Relaxed structures from a DFT study of interstitial O near the interface of amorphous HfO2 on amorphous In2O3

They can include metastable forms and reference structures, such as a clean host or a free molecule. Learned potentials proposed many of the starting structures, and made any amorphous part.

A periodic cell (Hf40In52O159, charge -1, net moment 1 μB), relaxed in HSE06:
251
Lattice="11 0 0 0 11 0 0 0 26.2338" pbc="T T T"
O 7.818 3.671 0.005
O 10.867 9.541 0.006
Hf 7.704 8.157 0.24
O 9.516 7.215 0.292
O 5.754 9.472 0.327
O 10.998 4.588 0.416
Hf 5.651 5.493 0.374
In 1.82 5.707 0.468
O 3.934 6.434 0.498
In 9.817 0.273 0.626
O 1.028 0.891 0.575
O 7.713 0.903 0.756
O 2.701 3.71 0.999
O 2.709 9.741 1.071
In 4.153 8.307 1.318
In 5.702 0.367 1.422
In 0.752 2.95 1.451
O 3.755 1.312 1.623
O 6.606 7.084 1.629
O 8.65 9.383 1.679
O 9.899 1.994 1.914
In 10.735 8.328 1.889
O 1.528 7.223 2.006
In 7.931 2.867 2.068
O 5.575 4.62 2.157
In 2.085 0.184 2.441
O 6.096 2.043 2.642
In 4.178 3.105 2.709
O 0.999 4.76 2.934
O 8.283 4.694 3.087
O 0.23 10.144 3.081
O 1.347 1.971 3.311
O 4.199 7.603 3.3
O 5.668 10.232 3.261
In 7.509 9.238 3.354
In 6.575 5.932 3.454
In 10.167 5.334 3.664
In 2.353 6.454 3.747
O 10.05 7.432 3.721
In 10.281 1.446 3.939
O 8.252 1.998 4.093
O 3.465 4.558 4.177
O 7.204 7.598 4.461
O 2.696 10.569 4.471
In 6.348 0.975 4.551
O 4.33 2.068 4.63
In 1.558 3.632 4.691
O 10.417 3.417 4.78
In 4.236 9.073 4.801
O 7.933 10.454 4.953
In 0.831 9.605 5.061
O 2.245 8.024 5.254
O 6.399 5.053 5.406
In 8.314 3.589 5.513
O 1.223 5.589 5.596
In 8.973 7.517 5.622
O 10.72 0.458 5.688
O 9.242 5.492 5.72
In 4.791 3.764 5.801
In 3.217 0.911 6.079
O 5.134 10.763 6.099
O 6.679 2.44 6.16
O 1.817 2.569 6.448
O 10.384 8.865 6.452
O 4.671 7.972 6.558
In 9.028 10.524 6.673
In 2.57 6.696 6.97
In 10.742 4.925 7.098
In 5.995 6.363 7.129
O 4.15 5.242 7.205
O 7.614 7.867 7.168
O 4.229 2.372 7.421
O 9.631 3.069 7.431
In 0.354 1.542 7.545
O 1.934 10.908 7.483
In 6.016 1.336 7.751
In 5.781 9.337 7.801
O 7.44 10.759 8.035
O 1.552 4.991 8.185
O 10.175 0.032 8.398
O 10.082 6.414 8.41
In 2.932 3.56 8.515
O 7.229 5.138 8.545
O 1.648 7.614 8.543
In 0.348 9.182 8.607
O 4.763 10.933 8.881
O 5.904 7.663 9.041
In 8.241 7.109 9.055
O 1.541 2.091 9.366
In 8.709 3.388 9.358
In 2.722 0.268 9.469
O 6.633 2.363 9.468
O 9.547 8.819 9.735
In 0.699 6.013 9.815
O 10.483 4.228 9.947
In 6.004 4.42 10.091
In 8.686 10.731 10.054
O 4.017 4.068 10.172
O 1.495 9.87 10.263
O 9.29 1.689 10.636
In 5.679 0.83 10.693
O 6.736 10.036 10.788
O 7.803 7.206 11.09
In 5.661 7.899 11.097
O 3.715 0.902 11.217
In 0.441 2.877 11.156
O 7.782 4.146 11.226
O 3.571 7.351 11.161
O 0.431 7.208 11.524
O 1.589 4.809 11.553
O 5.672 5.777 11.676
In 9.564 8.109 11.82
In 2.071 8.594 11.819
In 3.601 5.331 11.93
O 8.976 10.058 12.269
O 6.67 1.266 12.44
In 8.343 2.546 12.431
In 7.54 5.711 12.716
O 1.194 1.799 12.812
In 3.246 1.939 12.91
O 10.217 3.59 12.856
O 4.386 3.581 13.105
In 0.132 5.5 13.086
O 5.949 8.589 13.085
In 7.021 10.322 13.086
O 9.341 6.561 13.213
O 0.794 9.564 13.164
O 3.312 8.762 13.59
In 10.215 10.607 13.866
O 9.295 1.474 14.007
O 7.225 3.581 14.148
O 3.875 5.945 14.067
O 1.339 4.17 14.375
O 3.694 0.727 14.489
O 6.409 6.149 14.496
Hf 0.189 2.555 14.592
Hf 4.739 7.838 14.636
In 2.202 10.152 14.655
Hf 5.315 4.272 14.774
O 0.662 6.616 14.856
O 9.196 9.155 15.009
O 6.982 0.209 15.077
O 0.575 0.465 15.259
Hf 2.352 5.599 15.5
Hf 7.936 2.134 15.567
O 9.649 3.423 15.673
O 3.535 3.9 15.922
O 6.328 8.418 15.87
O 9.064 6.111 15.994
Hf 10.467 7.835 15.995
Hf 4.886 0.581 16.145
O 5.851 2.521 16.127
O 1.294 8.777 16.069
O 3.94 9.703 16.112
O 3.514 7.149 16.268
Hf 7.186 6.745 16.421
O 9.116 0.805 16.61
O 0.931 2.421 16.607
Hf 8.108 10.034 16.623
O 5.738 5.242 16.657
Hf 9.325 4.569 17.259
O 1.674 5.1 17.328
O 10.261 9.725 17.316
O 8.418 8.133 17.403
Hf 2.761 8.677 17.41
O 6.241 10.697 17.441
Hf 0.182 0.628 17.458
O 3.548 1.141 17.475
O 7.927 3.123 17.47
Hf 2.543 3.178 17.592
O 10.87 7.086 17.9
Hf 6.174 3.92 18.013
O 1.662 10.306 18.227
O 7.62 5.555 18.254
O 4.406 3.189 18.596
O 10.552 4.346 18.768
O 8.23 10.205 18.933
O 1.542 1.763 18.982
O 2.523 7.218 18.96
Hf 9.868 8.622 19.008
O 10.113 1.471 19.061
Hf 0.991 5.886 19.191
O 3.949 9.358 19.169
Hf 6.199 9.879 19.247
O 6.02 7.886 19.266
Hf 2.996 0.362 19.449
O 4.284 5.721 19.501
O 2.13 4.087 19.581
O 5.06 0.411 19.848
O 8.878 7.249 20.024
Hf 0.227 2.945 20.129
O 6.177 4.386 20.116
Hf 7.085 6.386 20.186
Hf 4.015 7.606 20.307
Hf 8.904 0.591 20.436
O 10.399 10.017 20.395
Hf 4.068 3.773 20.504
O 0.302 7.576 20.453
O 7.244 1.844 20.737
O 3.474 1.854 20.998
O 0.226 4.989 21.123
O 6.966 10.27 21.174
O 1.95 10.748 21.208
O 9.601 2.491 21.333
O 8.404 5.184 21.347
O 5.47 6.78 21.462
Hf 5.628 0.936 21.688
Hf 0.828 9.138 21.703
O 2.745 8.031 21.842
Hf 7.428 3.561 21.884
Hf 9.828 6.601 21.856
O 1.05 2.545 22.018
O 3.153 4.795 21.988
O 7.784 7.633 22.146
O 5.35 2.946 22.212
O 9.202 0.195 22.416
O 9.989 8.582 22.668
Hf 2.466 1.136 22.809
O 4.24 10.954 22.752
Hf 1.272 4.519 22.948
Hf 7.99 9.596 22.929
O 0.698 6.573 23.046
O 6.402 4.878 23.208
Hf 10.208 1.832 23.282
Hf 6.363 6.893 23.378
O 6.742 0.403 23.618
O 8.198 2.849 23.566
Hf 4.383 4.45 23.636
O 6.122 8.912 23.717
O 0.781 0.636 23.804
O 2.989 2.865 23.845
O 1.164 9.091 23.769
O 4.451 6.509 23.885
Hf 2.563 7.367 23.901
O 10.742 3.709 23.986
O 9.341 6.293 23.959
O 2.427 5.282 24.482
Hf 4.981 10.357 24.58
Hf 10.445 7.936 24.689
O 8.564 9.063 24.834
O 3.119 0.5 24.876
O 3.466 8.96 24.894
O 9.351 1.198 25.051
Hf 7.418 1.813 25.14
In 9.421 4.738 25.339
O 6.853 6.62 25.382
O 4.976 3.937 25.515
O 1.245 7.382 25.538
Hf 1.738 10.172 25.509
O 5.458 1.17 25.652
In 3.544 2.292 25.898

A periodic cell (Hf40In52O159, charge -2), relaxed in HSE06:
251
Lattice="11 0 0 0 11 0 0 0 26.2338" pbc="T T T"
O 10.856 9.579 0.041
O 7.729 3.812 0.076
O 9.503 7.271 0.342
Hf 7.69 8.194 0.267
O 10.988 4.588 0.406
Hf 5.765 5.437 0.368
In 1.849 5.681 0.412
O 4.022 6.407 0.368
O 5.714 9.476 0.372
In 9.753 0.301 0.595
O 0.987 0.928 0.568
O 7.677 0.984 0.725
O 2.71 3.732 0.962
O 2.661 9.78 1.055
In 4.016 8.267 1.241
In 5.683 0.372 1.437
In 0.742 2.953 1.432
O 3.737 1.336 1.61
O 6.717 6.969 1.587
O 8.587 9.459 1.669
O 9.88 2 1.918
In 10.791 8.328 1.868
O 1.639 7.233 1.955
In 7.912 2.862 2.083
O 5.534 4.609 2.163
In 2.076 0.202 2.439
O 6.081 2.036 2.668
In 4.162 3.093 2.725
O 0.997 4.775 2.925
O 0.244 10.126 3.086
O 8.252 4.658 3.17
O 4.241 7.586 3.243
O 1.34 1.985 3.297
O 5.665 10.249 3.299
In 7.517 9.271 3.374
In 6.537 5.938 3.457
In 10.16 5.331 3.662
In 2.374 6.436 3.727
O 10.088 7.428 3.689
In 10.275 1.44 3.94
O 8.246 1.968 4.099
O 3.45 4.56 4.179
O 7.237 7.598 4.429
O 2.708 10.565 4.467
In 6.34 0.98 4.578
O 4.308 2.08 4.642
In 1.543 3.634 4.695
O 10.408 3.411 4.764
In 4.257 9.07 4.756
O 7.937 10.45 4.983
In 0.851 9.597 5.064
O 2.268 8.001 5.222
O 6.373 5.079 5.405
In 8.297 3.605 5.477
O 1.192 5.58 5.594
In 8.986 7.514 5.612
O 10.732 0.448 5.682
O 9.247 5.491 5.722
In 4.782 3.773 5.814
In 3.222 0.907 6.091
O 5.147 10.806 6.113
O 6.668 2.47 6.162
O 1.81 2.558 6.442
O 10.402 8.851 6.44
O 4.713 8.009 6.513
In 9.046 10.511 6.687
In 2.536 6.673 6.955
In 10.725 4.896 7.118
In 5.984 6.377 7.136
O 4.135 5.265 7.193
O 7.635 7.864 7.165
O 4.228 2.385 7.428
O 9.623 3.042 7.422
O 1.944 10.898 7.486
In 0.361 1.528 7.553
In 6.017 1.345 7.756
In 5.794 9.351 7.794
O 7.447 10.768 8.028
O 1.552 4.977 8.178
O 10.19 0.011 8.405
O 10.085 6.393 8.422
In 2.93 3.551 8.535
O 7.213 5.133 8.534
O 1.644 7.6 8.532
In 0.353 9.166 8.628
O 4.768 10.935 8.882
O 5.883 7.66 9.015
In 8.241 7.087 9.052
O 1.557 2.067 9.367
In 8.714 3.349 9.368
In 2.736 0.25 9.488
O 6.636 2.349 9.48
O 9.548 8.798 9.734
In 0.701 5.987 9.824
O 10.507 4.174 9.908
In 6.019 4.411 10.105
In 8.684 10.704 10.072
O 4.029 4.062 10.169
O 1.511 9.846 10.27
O 9.286 1.655 10.635
In 5.694 0.805 10.714
O 6.747 10.016 10.764
O 7.78 7.171 11.074
O 3.558 7.311 11.133
In 5.652 7.865 11.077
O 3.731 0.884 11.235
In 0.468 2.854 11.166
O 7.794 4.129 11.226
O 1.578 4.787 11.535
O 0.413 7.183 11.527
O 5.668 5.753 11.691
In 9.533 8.064 11.82
In 2.073 8.556 11.83
In 3.592 5.293 11.942
O 8.976 10.018 12.278
In 8.351 2.526 12.432
O 6.697 1.219 12.463
O 1.219 1.76 12.814
O 10.232 3.547 12.827
In 7.493 5.666 12.794
In 3.276 1.877 12.971
O 5.933 8.575 13.038
O 4.396 3.54 13.11
In 0.104 5.461 13.095
In 7.035 10.278 13.132
O 9.306 6.512 13.193
O 0.814 9.533 13.174
O 3.311 8.717 13.583
In 10.234 10.569 13.874
O 9.317 1.439 13.996
O 3.803 5.918 14.029
O 7.22 3.591 14.134
O 1.355 4.129 14.349
O 3.717 0.671 14.549
O 6.284 6.141 14.532
Hf 0.218 2.512 14.598
Hf 4.761 7.801 14.619
In 2.209 10.08 14.699
Hf 5.288 4.268 14.8
O 0.577 6.541 14.877
O 9.203 9.165 15.018
O 6.971 0.193 15.122
O 0.596 0.403 15.276
Hf 2.314 5.587 15.483
Hf 7.987 2.118 15.552
O 9.69 3.438 15.605
O 6.392 8.459 15.743
O 3.518 3.891 15.909
O 8.93 6.119 15.964
Hf 10.371 7.799 16.028
O 1.277 8.646 16.111
O 3.928 9.639 16.107
Hf 4.95 0.467 16.208
O 5.901 2.454 16.166
O 3.573 7.075 16.263
O 9.132 0.762 16.598
O 0.951 2.368 16.599
Hf 7.068 6.816 16.611
O 5.771 5.14 16.7
Hf 8.07 10.023 16.665
Hf 9.364 4.612 17.205
O 1.632 5.071 17.304
O 8.523 8.121 17.325
O 8.061 3.054 17.411
Hf 2.777 8.58 17.415
O 10.299 9.693 17.382
Hf 0.202 0.572 17.482
O 6.191 10.508 17.535
O 3.647 1.117 17.552
Hf 2.534 3.177 17.593
Hf 6.273 3.756 17.95
O 10.701 6.917 17.934
O 1.736 10.278 18.205
O 7.709 5.415 18.267
O 4.395 3.293 18.533
O 6.255 7.594 18.469
O 10.564 4.25 18.74
O 8.197 10.135 18.938
O 1.57 1.729 18.989
O 2.416 7.181 18.966
Hf 9.782 8.559 19.037
O 10.121 1.413 19.084
O 3.976 9.191 19.134
Hf 0.925 5.828 19.192
Hf 3.059 0.317 19.424
Hf 6.225 9.525 19.395
O 2.157 4.089 19.549
O 5.094 0.164 19.912
O 6.315 4.143 20.005
Hf 6.812 6.304 19.986
Hf 0.226 2.904 20.11
O 4.622 5.841 20.07
O 8.528 7.47 20.104
Hf 8.867 0.542 20.435
Hf 4.151 3.846 20.433
Hf 3.806 7.604 20.414
O 10.371 10.008 20.382
O 0.124 7.556 20.471
O 7.25 1.82 20.722
O 5.728 7.977 20.933
O 3.593 1.832 20.956
O 0.212 4.975 21.099
O 8.385 5.25 21.193
O 7.108 10.3 21.216
O 1.94 10.765 21.224
O 9.569 2.536 21.345
Hf 5.637 0.943 21.653
Hf 0.731 9.191 21.712
Hf 7.471 3.593 21.766
O 3.063 4.707 21.933
Hf 9.671 6.672 21.85
O 2.543 8.085 21.868
O 1.048 2.542 22.005
O 5.4 2.966 22.244
O 9.259 0.235 22.435
O 7.853 7.673 22.432
O 6.237 5.182 22.679
O 9.966 8.65 22.715
Hf 2.493 1.177 22.771
O 4.253 10.997 22.786
Hf 1.231 4.58 22.894
O 0.647 6.601 23.038
Hf 8.016 9.674 22.993
Hf 10.238 1.868 23.265
O 4.316 6.657 23.43
Hf 6.272 7.08 23.386
Hf 4.363 4.526 23.501
O 6.762 0.506 23.644
O 8.131 3.091 23.617
O 0.799 0.68 23.813
O 3.035 2.893 23.822
O 1.101 9.131 23.815
O 6.105 9.052 23.753
Hf 2.471 7.429 23.902
O 10.778 3.712 23.993
O 9.365 6.284 24.013
O 2.465 5.338 24.431
Hf 4.938 10.434 24.615
Hf 10.409 7.942 24.717
O 3.105 0.557 24.889
O 3.432 8.999 24.911
O 8.573 9.138 24.912
O 9.321 1.322 25.041
Hf 7.368 1.907 25.097
O 5.074 4.006 25.345
In 9.41 4.682 25.305
O 6.769 6.692 25.291
Hf 1.689 10.265 25.491
O 1.193 7.359 25.561
O 5.435 1.232 25.678
In 3.58 2.373 25.846

A periodic cell (Hf40In52O159, charge +1, net moment 1 μB), relaxed in HSE06:
251
Lattice="11 0 0 0 11 0 0 0 26.2338" pbc="T T T"
O 10.852 9.556 0.016
O 7.735 3.793 0.092
O 9.538 7.251 0.346
Hf 7.723 8.165 0.286
O 0.003 4.577 0.41
Hf 5.807 5.383 0.381
In 1.886 5.645 0.384
O 4.061 6.359 0.369
O 5.712 9.442 0.367
In 9.76 0.288 0.624
O 0.975 0.901 0.581
O 7.677 0.979 0.732
O 2.718 3.698 0.97
O 2.674 9.756 1.047
In 4.001 8.215 1.24
In 5.685 0.337 1.438
In 0.743 2.928 1.424
O 3.745 1.31 1.618
O 6.738 6.943 1.577
O 8.593 9.467 1.655
In 10.862 8.294 1.832
O 1.731 7.21 1.932
O 9.875 2.005 1.953
In 7.897 2.866 2.087
O 5.559 4.577 2.183
In 2.078 0.185 2.435
O 6.084 2 2.678
In 4.181 3.066 2.732
O 0.994 4.767 2.945
O 0.291 10.064 3.054
O 8.209 4.677 3.241
O 1.325 1.969 3.31
O 4.339 7.505 3.266
O 5.657 10.241 3.337
In 7.542 9.326 3.374
In 6.386 6.043 3.464
In 10.151 5.336 3.641
In 2.4 6.402 3.72
O 10.155 7.426 3.683
In 10.263 1.503 3.998
O 8.235 2.006 4.119
O 3.473 4.55 4.183
O 7.259 7.642 4.415
O 2.725 10.556 4.507
In 6.341 1.003 4.608
O 4.32 2.088 4.676
In 1.572 3.612 4.678
In 4.283 9.057 4.744
O 10.411 3.459 4.865
In 0.852 9.562 5.02
O 7.95 10.481 5.004
O 2.31 7.984 5.199
In 8.18 3.751 5.337
O 6.335 5.147 5.411
O 1.258 5.568 5.615
In 9.004 7.547 5.564
O 10.761 0.448 5.695
In 4.771 3.793 5.844
O 9.26 5.533 5.771
In 3.232 0.908 6.12
O 6.674 2.55 6.186
O 5.181 10.861 6.179
O 1.836 2.565 6.447
O 10.431 8.854 6.448
O 4.744 8.047 6.54
In 9.073 10.524 6.699
In 2.567 6.69 6.941
In 10.793 4.819 7.021
O 4.16 5.298 7.246
In 6.02 6.416 7.161
O 7.711 7.844 7.18
O 4.235 2.402 7.48
In 0.376 1.572 7.577
O 9.772 3.056 7.615
O 1.955 10.938 7.593
In 6.056 1.407 7.787
In 5.815 9.419 7.794
O 7.487 10.815 8.066
O 1.545 4.973 8.222
O 10.202 0.054 8.433
O 1.586 7.62 8.488
In 2.973 3.602 8.578
O 7.243 5.172 8.618
O 10.063 6.115 8.594
In 0.457 9.31 8.611
O 5.987 7.74 9.036
O 4.808 10.981 8.95
In 8.256 7.138 9.101
O 1.527 2.162 9.428
In 8.69 3.475 9.395
O 6.692 2.409 9.527
In 2.774 0.356 9.553
O 9.623 8.803 9.705
In 0.865 6.083 9.849
In 8.756 10.775 10.069
O 4.05 4.116 10.226
In 6.033 4.464 10.187
O 10.312 4.542 10.169
O 1.533 9.938 10.324
In 5.74 0.848 10.745
O 9.393 1.808 10.668
O 6.803 10.045 10.813
O 3.544 7.425 11.047
In 5.655 7.997 11.062
In 0.418 2.876 11.162
O 7.917 7.224 11.158
O 3.778 1.048 11.255
O 7.748 4.232 11.396
O 1.615 4.792 11.493
O 5.678 5.932 11.648
O 0.474 7.211 11.591
In 9.642 8.172 11.814
In 3.622 5.433 11.921
In 2.114 8.652 11.855
O 9.093 10.136 12.225
O 6.778 1.236 12.47
In 8.364 2.602 12.509
O 1.252 1.801 12.835
O 10.254 3.641 12.846
In 7.482 5.903 12.815
In 3.293 2.137 12.918
In 0.183 5.522 13.041
O 4.472 3.75 13.135
O 6.075 8.521 13.064
In 7.12 10.288 13.118
O 0.847 9.48 13.316
O 3.495 9.079 13.426
O 9.386 6.765 13.456
O 3.548 6.238 13.882
In 10.26 10.6 13.929
O 9.386 1.494 14.051
O 7.286 3.467 14.275
O 1.377 4.181 14.312
O 3.8 0.951 14.522
O 6.164 6.077 14.51
Hf 4.679 7.88 14.524
In 2.335 10.415 14.517
Hf 0.243 2.57 14.619
Hf 5.426 4.136 14.884
O 0.632 6.597 14.886
O 9.047 9.203 14.89
O 6.955 0.208 15.125
O 0.638 0.433 15.281
Hf 2.358 5.584 15.463
Hf 9.957 7.484 15.555
Hf 8.072 2.096 15.666
O 9.751 3.438 15.73
O 6.255 8.432 15.777
O 3.56 3.918 15.876
O 8.667 5.962 15.878
O 3.709 9.789 16.054
Hf 4.92 0.539 16.223
O 3.398 7.251 16.183
O 5.949 2.44 16.261
O 0.609 8.689 16.55
O 9.171 0.596 16.637
O 1.034 2.376 16.581
Hf 7.905 9.984 16.6
O 5.739 5.096 16.746
Hf 6.91 6.788 16.684
O 8.546 8.098 17.145
O 10.671 9.543 17.249
Hf 9.354 4.66 17.325
O 1.687 5.08 17.299
Hf 0.276 0.674 17.491
O 8.103 3.014 17.526
Hf 2.678 8.668 17.452
O 6.119 10.499 17.522
O 3.667 1.163 17.588
Hf 2.58 3.218 17.624
O 10.445 6.571 17.885
Hf 6.312 3.738 18.039
O 1.758 10.369 18.16
O 7.661 5.413 18.326
O 6.255 7.583 18.486
O 4.418 3.304 18.557
O 10.622 4.109 18.731
O 8.239 10.019 18.795
O 2.31 7.228 18.91
Hf 9.742 8.393 18.943
O 1.591 1.756 18.98
O 3.939 9.176 19.025
O 10.158 1.351 19.093
Hf 0.887 5.765 19.162
Hf 6.235 9.495 19.392
Hf 3.081 0.34 19.463
O 2.185 4.099 19.565
O 5.084 0.089 19.959
O 4.595 5.841 20.026
O 6.295 4.129 20.065
Hf 6.779 6.29 20.112
O 8.497 7.44 20.061
Hf 0.24 2.855 20.161
Hf 3.765 7.588 20.343
O 10.358 9.882 20.263
Hf 8.895 0.474 20.422
O 0.093 7.456 20.395
Hf 4.151 3.837 20.466
O 7.263 1.776 20.696
O 5.663 8.017 20.884
O 3.603 1.82 20.96
O 0.2 4.903 21.104
O 7.184 10.252 21.145
O 8.397 5.196 21.167
O 1.919 10.739 21.196
O 9.572 2.458 21.358
Hf 5.668 0.911 21.686
Hf 0.71 9.14 21.654
Hf 7.487 3.539 21.771
O 2.52 8.034 21.817
Hf 9.689 6.594 21.852
O 1.068 2.498 22.033
O 3.075 4.695 21.953
O 5.43 2.916 22.286
O 9.326 0.141 22.395
O 7.811 7.589 22.362
O 6.2 5.195 22.573
O 9.954 8.57 22.66
Hf 2.507 1.14 22.801
O 4.257 10.967 22.783
Hf 1.239 4.528 22.912
O 0.646 6.549 23.019
Hf 8.03 9.602 22.956
Hf 10.248 1.806 23.287
Hf 6.291 7.033 23.447
Hf 4.37 4.5 23.522
O 4.335 6.63 23.49
O 6.79 0.468 23.597
O 8.128 3.081 23.634
O 6.111 9.015 23.715
O 0.815 0.642 23.84
O 3.035 2.868 23.829
O 1.084 9.096 23.77
Hf 2.469 7.4 23.874
O 10.782 3.656 24.004
O 9.366 6.24 23.995
O 2.466 5.307 24.435
Hf 4.936 10.376 24.617
Hf 10.416 7.905 24.697
O 3.111 0.523 24.892
O 3.419 8.97 24.884
O 8.569 9.054 24.867
O 9.309 1.256 25.032
Hf 7.364 1.867 25.095
O 5.101 3.961 25.346
In 9.42 4.647 25.307
O 6.827 6.627 25.311
O 1.208 7.342 25.545
Hf 1.682 10.226 25.474
O 5.444 1.177 25.66
In 3.593 2.334 25.855

A periodic cell (Hf40In52O158), relaxed in r2SCAN:
250
Lattice="11 0 0 0 11 0 0 0 26.2338" pbc="T T T"
O 10.858 9.527 0.011
O 9.404 7.132 0.199
O 5.717 9.487 0.249
O 3.864 6.511 0.337
Hf 7.636 8.19 0.254
Hf 5.586 5.555 0.351
O 0.946 0.927 0.505
O 10.912 4.615 0.5
In 9.731 0.271 0.6
O 7.674 0.886 0.656
In 1.728 5.754 0.745
O 2.652 3.772 0.88
O 2.706 9.922 0.971
In 0.718 2.907 1.347
In 5.708 0.352 1.417
In 3.921 8.32 1.39
O 6.568 7.056 1.545
O 3.773 1.383 1.594
O 8.654 9.388 1.629
O 9.843 2.001 1.875
In 10.815 8.48 1.955
In 7.922 2.965 2.074
O 5.504 4.644 2.092
O 1.747 7.506 2.052
In 2.122 0.247 2.471
O 6.127 2.054 2.603
In 4.215 3.095 2.783
O 8.25 4.857 2.917
O 1.111 5.003 2.876
O 0.228 10.291 3.116
O 1.375 2.077 3.221
O 4.325 7.539 3.333
O 5.694 10.255 3.266
In 7.567 9.302 3.382
In 6.478 5.996 3.458
In 10.146 5.381 3.562
O 10.117 7.502 3.685
In 10.271 1.463 3.918
In 2.403 6.528 3.863
O 8.257 2.134 4.105
O 3.533 4.554 4.219
O 2.764 10.619 4.447
O 7.228 7.639 4.454
In 6.406 1.021 4.586
O 4.425 2.042 4.67
O 10.47 3.495 4.652
In 1.595 3.681 4.673
In 4.33 9.085 4.839
O 8.033 10.559 4.936
In 0.905 9.707 5.14
O 2.328 8.116 5.318
O 6.464 5.049 5.406
In 8.366 3.638 5.605
O 1.351 5.639 5.632
In 9.022 7.577 5.618
O 10.758 0.547 5.711
O 9.316 5.547 5.671
In 4.846 3.75 5.87
In 3.282 0.899 6.131
O 5.197 10.714 6.146
O 6.742 2.449 6.255
O 1.892 2.579 6.42
O 10.439 8.912 6.493
O 4.708 7.909 6.618
In 9.075 10.579 6.714
In 10.832 5.017 7.066
In 2.714 6.748 7.052
In 6.096 6.331 7.167
O 7.662 7.889 7.187
O 4.253 5.199 7.326
O 9.718 3.154 7.434
O 4.274 2.326 7.493
O 1.95 10.87 7.515
In 0.41 1.606 7.559
In 5.836 9.32 7.838
In 6.088 1.352 7.862
O 7.5 10.761 8.132
O 1.625 4.996 8.213
O 10.23 0.095 8.447
O 10.165 6.471 8.415
In 3.027 3.583 8.581
O 7.358 5.122 8.636
O 1.758 7.651 8.643
In 0.409 9.208 8.598
O 4.807 10.913 8.967
In 8.319 7.147 9.108
O 6.028 7.628 9.104
O 1.597 2.103 9.406
In 8.774 3.473 9.382
In 2.75 0.254 9.522
O 6.717 2.373 9.604
In 0.775 6.026 9.82
O 9.601 8.843 9.761
O 10.508 4.312 10.085
In 8.747 10.791 10.063
In 6.1 4.442 10.205
O 4.114 4.016 10.279
O 1.449 9.913 10.378
O 9.383 1.768 10.704
In 5.694 0.818 10.789
O 6.746 9.99 10.901
In 5.712 7.939 11.128
In 0.436 2.805 11.157
O 7.951 7.206 11.219
O 3.616 7.353 11.221
O 3.718 0.823 11.337
O 7.85 4.242 11.417
O 1.674 4.734 11.593
O 0.481 7.145 11.589
O 5.73 5.84 11.776
In 9.691 8.191 11.841
In 2.105 8.594 11.848
In 3.667 5.31 11.965
O 9.077 10.156 12.229
O 6.732 1.237 12.535
In 8.364 2.563 12.499
O 1.164 1.681 12.853
In 7.599 5.852 12.858
In 3.232 1.966 12.958
O 10.251 3.606 12.958
In 0.218 5.469 13.036
In 7.112 10.271 13.117
O 4.489 3.532 13.181
O 6.052 8.502 13.172
O 0.754 9.298 13.387
O 9.467 6.794 13.52
O 3.38 8.788 13.622
In 10.26 10.605 13.886
O 9.322 1.455 14.09
O 3.875 5.888 14.109
O 7.257 3.483 14.335
O 1.443 4.066 14.366
O 3.698 0.764 14.59
Hf 0.231 2.523 14.604
O 6.356 6.098 14.636
Hf 4.778 7.741 14.597
In 2.263 10.145 14.696
Hf 5.362 4.191 14.866
O 0.709 6.503 14.885
O 9.002 9.204 14.882
O 6.886 0.204 15.181
O 0.636 0.374 15.303
Hf 2.376 5.485 15.523
Hf 10.076 7.539 15.541
Hf 8.014 2.083 15.67
O 9.741 3.373 15.748
O 8.803 5.982 15.9
O 6.266 8.411 15.906
O 3.572 3.792 15.964
Hf 4.886 0.558 16.222
O 3.401 7.167 16.239
O 5.908 2.444 16.321
O 3.761 9.73 16.259
O 0.9 8.627 16.421
O 0.984 2.311 16.627
Hf 7.877 9.946 16.581
O 9.175 0.519 16.654
Hf 7.027 6.743 16.686
O 5.71 5.141 16.824
O 10.792 9.399 17.019
O 8.616 8.096 17.164
Hf 9.398 4.611 17.281
O 1.691 4.967 17.34
Hf 0.256 0.583 17.457
O 8.081 3.021 17.535
O 3.605 1.127 17.63
Hf 2.57 3.091 17.634
Hf 2.817 8.537 17.583
O 6.093 10.514 17.572
O 10.634 6.657 17.842
Hf 6.309 3.792 18.084
O 7.756 5.403 18.323
O 1.72 10.184 18.254
O 4.423 3.29 18.617
O 6.359 7.588 18.596
O 10.598 4.147 18.758
O 8.238 9.972 18.784
Hf 9.895 8.453 18.871
O 10.082 1.354 19.005
O 1.513 1.622 18.986
O 2.618 6.879 18.986
Hf 0.92 5.748 19.164
O 3.948 9.02 19.267
Hf 6.141 9.529 19.311
Hf 3.006 0.232 19.487
O 2.129 3.948 19.633
O 5.011 0.101 19.939
O 8.864 7.291 20.001
Hf 0.18 2.801 20.096
O 6.047 4.521 20.083
Hf 7.084 6.391 20.158
O 10.363 9.939 20.226
Hf 8.828 0.491 20.326
O 0.347 7.566 20.347
O 7.154 1.844 20.515
Hf 4.041 3.644 20.501
Hf 3.647 7.316 20.659
O 3.474 1.769 20.908
O 5.557 7.452 21.049
O 0.218 4.965 21.096
O 7.089 10.23 21.076
O 9.476 2.469 21.245
O 8.458 5.141 21.204
O 1.855 10.771 21.229
O 3.506 5.354 21.47
Hf 5.664 0.876 21.67
Hf 7.436 3.538 21.736
Hf 0.686 9.176 21.686
Hf 9.802 6.568 21.852
O 0.914 2.492 21.986
O 2.555 8.189 21.977
O 5.371 2.915 22.143
O 7.789 7.603 22.123
O 9.257 0.174 22.307
O 9.926 8.586 22.615
O 4.205 0.005 22.738
Hf 2.436 1.174 22.749
O 6.309 5.097 22.793
Hf 1.184 4.49 22.92
Hf 8.014 9.621 22.901
O 0.641 6.589 23.009
Hf 10.138 1.869 23.224
O 2.935 3.131 23.269
Hf 6.349 7.021 23.371
O 6.758 0.455 23.507
O 8.134 2.915 23.473
Hf 4.358 4.624 23.458
O 4.39 6.724 23.6
O 6.095 9.023 23.63
O 0.746 0.682 23.797
O 1.011 9.108 23.842
O 9.276 6.295 23.884
O 10.711 3.767 23.981
Hf 2.448 7.426 24.004
O 2.502 5.329 24.232
Hf 4.942 10.395 24.578
Hf 10.378 7.937 24.702
O 3.07 0.755 24.791
O 3.358 9.116 24.837
O 8.528 9.077 24.807
O 9.311 1.215 24.971
Hf 7.391 1.883 25.1
O 4.978 4.05 25.279
O 6.785 6.648 25.292
In 9.352 4.907 25.442
Hf 1.644 10.38 25.442
O 5.452 1.222 25.59
O 1.128 7.215 25.571
In 3.656 2.403 25.916
O 7.752 3.704 26.18
